Simulation summary

Task: estimate the r²SCAN, from the Fermi surface result for Mo2ZrN (space group P4/nmm, no. 129).
Answer: mean free-carrier plasma frequency ωpl 4.15 eV